{"formula": "YZrBi", "sg": "P4/nmm", "case": "(100) surface, 10.8 Å film", "xc": "MACE-MPA-0 (machine-learned potential)", "surface energy per unit area [J m-2]": 1.1}
{"formula": "Sc₂MoSi₂ (100)", "sg": "P4/mbm, no. 127", "case": "thickness t = 6.7 Å", "xc": "MS1", "remark": "doubtful: it includes the strain energy of another functional's geometry", "surface energy per unit area [J m-2]": 2.3}